First-principles data

hybrid DFT (HSE06) run on BaAu3Si (#12), point defect Hf_Ba, 1 in 6 finished: substitution energy = 2.19 eV
DFT-PBEsol run on Co3Si (#194), point defect Rh_Co, 1 in 18 finished: substitution energy = 0.13 eV